DFT results

Compound & Space group & Case & Method & Remark & Result \\
\hline
Al$_8$SbAs$_7$ & F-43m & Br-for-Sb substitution (BrSb), ordered alloy, elemental reference states for all atomic chemical potentials & hybrid DFT (HSE06) & not checked against measurements & energy of defect formation with the Fermi level at the gap centre 0.33 eV; ground-state defect charge for E$_F$ − E$_V$ = E$_g$/2 2 e; energy of formation for net charge +2 with the electron chemical potential at the VBM -1.33 eV; energy of formation for net charge 0 with the electron chemical potential at the VBM 1.40 eV \\
HZO (HfZrO$_4$) & Cmmm & Pt-for-Hf substitution (PtHf), Δμ$_i$ = 0 for all elements, relative to the elemental phases & r2SCAN with HSE06 band edges & not checked against measurements & energy of defect formation with the Fermi level at the gap centre 9.89 eV; ground-state defect charge for E$_F$ − E$_V$ = E$_g$/2 0.00 e \\
Mg$_3$CdTe$_4$ (magnesium cadmium telluride) & P-43m & Sb-for-Cd substitution (SbCd), ordered alloy, under the most favorable growth conditions for the defect, Δμ_Sb = 0 eV and Δμ_Cd = -0.81 eV relative to the elemental phases & r2SCAN+rVV10 with HSE06 band edges & not checked against measurements & energy of defect formation with the Fermi level at the gap centre 1.36 eV \\
GaAl$_3$P$_4$ (gallium aluminum phosphide) & P-43m & interstitial Cr atom (Cr$_{i}$), ordered alloy, elemental reference states for all atomic chemical potentials & rev-vdW-DF2 with HSE06 band edges & a lower state may be missing; not checked against measurements & energy of defect formation with the Fermi level at the gap centre 1.96 eV; ground-state defect charge for E$_F$ − E$_V$ = E$_g$/2 1 e \\
zinc-blende ZnS & F-43m & P on Zn's site, with the pure elements as reservoirs & hybrid DFT (HSE06) & not checked against measurements & energy of defect formation with the Fermi level at the gap centre 4.29 eV; ground-state defect charge for E$_F$ − E$_V$ = E$_g$/2 1 e; energy of formation for net charge +3 with the electron chemical potential at the VBM 0.81 eV; energy of formation for net charge +1 with the electron chemical potential at the VBM 2.61 eV; energy of formation for net charge 0 with the electron chemical potential at the VBM 4.51 eV; energy of formation for net charge -1 with the electron chemical potential at the VBM 7.12 eV \\
GaAlSb$_2$ (gallium aluminum antimonide) & P-4m2 & interstitial Ta atom (Ta$_{i}$), ordered alloy, elemental reference states for all atomic chemical potentials & hybrid DFT (HSE06) & a lower state may be missing; a hybrid suits this metal reservoir poorly; not checked against measurements & energy of defect formation with the Fermi level at the gap centre 3.25 eV; ground-state defect charge for E$_F$ − E$_V$ = E$_g$/2 1 e; energy of formation for net charge +2 with the electron chemical potential at the VBM 2.21 eV; energy of formation for net charge +1 with the electron chemical potential at the VBM 2.71 eV; energy of formation for net charge 0 with the electron chemical potential at the VBM 3.53 eV \\
B-Nb2O5 & C2/c & interstitial K, with the pure elements as reservoirs & r2SCAN with HSE06 band edges & a lower state may be missing; not checked against measurements & energy of defect formation with the Fermi level at the gap centre -0.34 eV; ground-state defect charge for E$_F$ − E$_V$ = E$_g$/2 1 e \\
MgZn$_7$Se$_8$ (magnesium zinc selenide) & F-43m & B-for-Mg substitution (BMg), ordered alloy, elemental reference states for all atomic chemical potentials & r2SCAN with HSE06 band edges & not checked against measurements & energy of defect formation with the Fermi level at the gap centre 3.52 eV; ground-state defect charge for E$_F$ − E$_V$ = E$_g$/2 1 e \\
bixbyite lanthana & - & Ag-for-La substitution (AgLa), Wyckoff position 24d, 6 O neighbors, mean distance 2.45 Å, chemical potentials referenced to the elemental phases (Δμ$_i$ = 0) & r2SCAN with HSE06 band edges & not checked against measurements & energy of defect formation with the Fermi level at the gap centre 8.92 eV; ground-state defect charge for E$_F$ − E$_V$ = E$_g$/2 -2 e \\
Al$_7$BN$_8$ & Cm & As-for-N substitution (AsN), ordered alloy, Wyckoff position 2a, neighbors: 1 B + 3 Al, mean distance 1.83 Å, elemental reservoirs & hybrid DFT (HSE06) & not checked against measurements & energy of defect formation with the Fermi level at the gap centre 5.11 eV; ground-state defect charge for E$_F$ − E$_V$ = E$_g$/2 0.00 e; energy of formation for net charge +2 with the electron chemical potential at the VBM 2.34 eV; energy of formation for net charge 0 with the electron chemical potential at the VBM 5.11 eV \\
galena (lead(II) sulfide) & - & interstitial Mg atom (Mg$_{i}$), Δμ$_i$ = 0 for all elements, relative to the elemental phases & r2SCAN+rVV10 with HSE06 band edges & a lower state may be missing; not checked against measurements & energy of defect formation with the Fermi level at the gap centre -0.55 eV; ground-state defect charge for E$_F$ − E$_V$ = E$_g$/2 2 e \\
ZrSiO4 & I41/amd & interstitial Pd, with the pure elements as reservoirs & rev-vdW-DF2 with HSE06 band edges & a lower state may be missing; not checked against measurements & energy of defect formation with the Fermi level at the gap centre 5.01 eV; ground-state defect charge for E$_F$ − E$_V$ = E$_g$/2 0.00 e \\
rhombohedral Bi2Te3 & R-3m & H on Te's site, on the 6c site with 3 Bi + 2 Te neighbours at a mean 3.36 Å, with the pure elements as reservoirs & r2SCAN+rVV10 with HSE06 band edges & not checked against measurements & energy of defect formation with the Fermi level at the gap centre 1.82 eV; ground-state defect charge for E$_F$ − E$_V$ = E$_g$/2 1 e \\
clausthalite (lead selenide) & - & interstitial Ag atom (Ag$_{i}$), Δμ$_i$ = 0 for all elements, relative to the elemental phases & r2SCAN+rVV10 with HSE06 band edges & a lower state may be missing; not checked against measurements & energy of defect formation with the Fermi level at the gap centre 1.08 eV; ground-state defect charge for E$_F$ − E$_V$ = E$_g$/2 1 e \\
InAl$_3$P$_4$ (indium aluminum phosphide) & P-43m & Ti-for-Al substitution (TiAl), ordered alloy, elemental reference states for all atomic chemical potentials & hybrid DFT (HSE06) & a hybrid suits this metal reservoir poorly; not checked against measurements & energy of defect formation with the Fermi level at the gap centre 0.45 eV; ground-state defect charge for E$_F$ − E$_V$ = E$_g$/2 0.00 e; energy of formation for net charge +1 with the electron chemical potential at the VBM -0.36 eV; energy of formation for net charge 0 with the electron chemical potential at the VBM 0.45 eV; energy of formation for net charge -1 with the electron chemical potential at the VBM 2.43 eV \\
rhombohedral bismuth(III) selenide & - & Nb-for-Bi substitution (NbBi), Δμ$_i$ = 0 for all elements, relative to the elemental phases & r2SCAN+rVV10 with HSE06 band edges & not checked against measurements & energy of defect formation with the Fermi level at the gap centre -0.98 eV; ground-state defect charge for E$_F$ − E$_V$ = E$_g$/2 2 e \\
PZO (PbZrO$_3$) & Pbam & Bi-for-Pb substitution (BiPb), 4h position coordinated to 8 O (mean distance 2.73 Å), μ$_i$ referenced to the elemental phases & hybrid DFT (HSE06) & not checked against measurements & energy of defect formation with the Fermi level at the gap centre 0.28 eV; ground-state defect charge for E$_F$ − E$_V$ = E$_g$/2 1 e; energy of formation for net charge +3 with the electron chemical potential at the VBM -2.21 eV; energy of formation for net charge +1 with the electron chemical potential at the VBM -1.68 eV \\
tetragonal BaTiO3 & P4mm & C on O's site, on the 2c site with 2 Ti neighbours at a mean 1.99 Å, with the pure elements as reservoirs & hybrid DFT (HSE06) & the perfect host is probably unstable at 0 K; an unsure finite-size correction; not checked against measurements & energy of defect formation with the Fermi level at the gap centre 2.69 eV; ground-state defect charge for E$_F$ − E$_V$ = E$_g$/2 6 e; energy of formation for net charge +6 with the electron chemical potential at the VBM -7.35 eV \\
MgZnSe$_2$ (magnesium zinc selenide) & P-4m2 & Ru-for-Zn substitution (RuZn), ordered alloy, elemental reference states for all atomic chemical potentials & rev-vdW-DF2 with HSE06 band edges & not checked against measurements & energy of defect formation with the Fermi level at the gap centre 3.77 eV; ground-state defect charge for E$_F$ − E$_V$ = E$_g$/2 1 e \\
indium antimonide & - & indium-site erbium, Δμi = 0 for all elements, relative to the elemental phases & rev-vdW-DF2 with HSE06 band edges & an unsure finite-size correction; the guest's 4f shell is frozen; not checked against measurements & energy of defect formation with the Fermi level at the gap centre -0.40 eV; ground-state defect charge for E$_F$ − E$_V$ = E$_g$/2 0.00 e \\
zinc-blende BP & F-43m & Ir on B's site, with the pure elements as reservoirs & r2SCAN with HSE06 band edges & not checked against measurements & energy of defect formation with the Fermi level at the gap centre 3.24 eV; ground-state defect charge for E$_F$ − E$_V$ = E$_g$/2 0.00 e \\
MgAl2O4 spinel & Fd-3m & interstitial Fe, with the pure elements as reservoirs & r2SCAN with HSE06 band edges & a lower state may be missing; not checked against measurements & energy of defect formation with the Fermi level at the gap centre 4.53 eV; ground-state defect charge for E$_F$ − E$_V$ = E$_g$/2 2 e \\
zinc-blende GaP & F-43m & Ba on Ga's site, with the pure elements as reservoirs & r2SCAN with HSE06 band edges & not converged with the cell's size; not checked against measurements & energy of defect formation with the Fermi level at the gap centre 2.32 eV; ground-state defect charge for E$_F$ − E$_V$ = E$_g$/2 -1 e \\
Aurivillius-phase SrBi2Ta2O9 & Cmc21 & interstitial Cr, with the pure elements as reservoirs & r2SCAN with HSE06 band edges & a lower state may be missing; not checked against measurements & energy of defect formation with the Fermi level at the gap centre -2.54 eV; ground-state defect charge for E$_F$ − E$_V$ = E$_g$/2 4 e \\
CuAu-I GaAlAs$_2$ & - & Mn-for-Al substitution (MnAl), ordered alloy, elemental reference states for all atomic chemical potentials & hybrid DFT (HSE06) & a hybrid suits this metal reservoir poorly; not checked against measurements & energy of defect formation with the Fermi level at the gap centre 0.33 eV; ground-state defect charge for E$_F$ − E$_V$ = E$_g$/2 -1 e; energy of formation for net charge 0 with the electron chemical potential at the VBM 0.92 eV; energy of formation for net charge -1 with the electron chemical potential at the VBM 1.25 eV \\
Al$_2$SbAs & P-4m2 & Ge-for-As substitution (GeAs), ordered alloy, elemental reference states for all atomic chemical potentials & hybrid DFT (HSE06) & not checked against measurements & energy of defect formation with the Fermi level at the gap centre 1.50 eV; ground-state defect charge for E$_F$ − E$_V$ = E$_g$/2 -1 e; energy of formation for net charge 0 with the electron chemical potential at the VBM 1.97 eV; energy of formation for net charge -1 with the electron chemical potential at the VBM 2.17 eV \\
BiSbTe3 & P2/m & Be on Bi's site, an ordered alloy, with the pure elements as reservoirs & hybrid DFT (HSE06) & an unsure finite-size correction; not checked against measurements & energy of defect formation with the Fermi level at the gap centre 0.30 eV; ground-state defect charge for E$_F$ − E$_V$ = E$_g$/2 -1 e; energy of formation for net charge -1 with the electron chemical potential at the VBM 0.62 eV \\
gallium antimonide-I & - & Ag-for-Ga substitution (AgGa), Δμ$_i$ = 0 for all elements, relative to the elemental phases & hybrid DFT (HSE06) & an unsure finite-size correction; not checked against measurements & energy of defect formation with the Fermi level at the gap centre 1.48 eV; ground-state defect charge for E$_F$ − E$_V$ = E$_g$/2 -2 e; energy of formation for net charge 0 with the electron chemical potential at the VBM 1.74 eV; energy of formation for net charge -1 with the electron chemical potential at the VBM 1.94 eV; energy of formation for net charge -2 with the electron chemical potential at the VBM 2.36 eV \\
Ga$_7$AlAs$_8$ (gallium aluminum arsenide) & F-43m & B-for-Al substitution (BAl), ordered alloy, elemental reference states for all atomic chemical potentials & r2SCAN with HSE06 band edges & not checked against measurements & energy of defect formation with the Fermi level at the gap centre 2.03 eV; ground-state defect charge for E$_F$ − E$_V$ = E$_g$/2 0.00 e \\
InAlP$_2$ (indium aluminum phosphide) & P-4m2 & Hf-for-In substitution (HfIn), Δμ$_i$ = 0 for all elements, relative to the elemental phases & rev-vdW-DF2 with HSE06 band edges & not checked against measurements & energy of defect formation with the Fermi level at the gap centre -0.11 eV; ground-state defect charge for E$_F$ − E$_V$ = E$_g$/2 1 e \\
InAl$_3$As$_4$ (indium aluminum arsenide) & P-43m & Pd-for-In substitution (PdIn), ordered alloy, elemental reference states for all atomic chemical potentials & hybrid DFT (HSE06) & a hybrid suits this metal reservoir poorly; not checked against measurements & energy of defect formation with the Fermi level at the gap centre 1.68 eV; ground-state defect charge for E$_F$ − E$_V$ = E$_g$/2 -1 e; energy of formation for net charge +1 with the electron chemical potential at the VBM 1.59 eV; energy of formation for net charge 0 with the electron chemical potential at the VBM 1.91 eV; energy of formation for net charge -1 with the electron chemical potential at the VBM 2.75 eV; energy of formation for net charge -2 with the electron chemical potential at the VBM 4.32 eV \\
arsenic selenide (As$_2$Se$_3$) & C2/m & interstitial Au atom (Au$_{i}$), Δμ$_i$ = 0 for all elements, relative to the elemental phases & r2SCAN+rVV10 with HSE06 band edges & a lower state may be missing; not checked against measurements & energy of defect formation with the Fermi level at the gap centre 1.10 eV; ground-state defect charge for E$_F$ − E$_V$ = E$_g$/2 1 e \\